When the cubic AlP (110)/rhombohedral InGaZnO₄ (11-20) heterointerface is calculated with r²SCAN+rVV10 with HSE06 band edges, the valence band offset ΔEv (positive if lower in the substrate) is 1.67 eV and the conduction band offset ΔEc (positive if lower in the substrate) is 0.946 eV.

We ran r²SCAN+rVV10 with HSE06 band edges on R-3m NaInSe2(10-14) on Pm-3m BaSnO3(100) and found that its valence band offset ΔEv (positive if lower in the substrate) is 0.908 eV and its conduction band offset ΔEc (positive if lower in the substrate) is 0.105 eV.

When Fm-3m KBr(110) on Fm-3m CeO2(110), fit 2 is calculated with r²SCAN+rVV10, the ideal work of separation is 0.589 J/m², the shortest nearest-neighbour distance across the interface is 2.60 Å and the interfacial dipole is 0.135 eV.

When cubic hafnium tantalum carbide (HfTa₃C₄) (space group Pm-3m) is calculated with r2SCAN, the energy released on reaction with solid Cu is 0.00 eV per Cu atom and the first-step copper uptake by weight of starting material is 0.0 %.

When the rhombohedral Ni₃S₂ (10-11)/cubic InP (110) interface is calculated with r²SCAN+rVV10 with HSE06 band edges (remark: this method failed a lab check: a barrier's change between two metals on one substrate), the Ec − EF at the interface is 0.495 eV and the EF − Ev at the interface is 0.886 eV.

When the cubic ZrC (100)/rhombohedral CaCN₂ (01-12) interface is calculated with r²SCAN+rVV10 with HSE06 band edges (remark: this method failed a lab check: a barrier's change between two metals on one substrate), the Ec − EF at the interface is 2.66 eV and the EF − Ev at the interface is 2.19 eV.

We ran r²SCAN+rVV10 on Pm-3m YZn(110) on F-43m GaAs(110) and found that its shortest nearest-neighbour distance across the interface is 2.58 Å and its interfacial dipole is -0.629 eV.

We ran r²SCAN with HSE06 band edges on Ru₃Ir on an a-ZrO₂ substrate (remark: a learned potential made the glass; doubtful) and found that its EF − Ev at the interface is 3.32 eV.